Simulation summary

The P_{Si} defect (next to 1 Si and 3 Te) in Si₂Te₂I in No. 2 (sublattice concentration 1/12) was studied in HSE06+D3(BJ), where its computed energy gap between occupied and unoccupied states equals 0.780 eV, its total spin moment per cell equals 1 μ_B and its maximum site-projected spin moment equals 0.245 μ_B.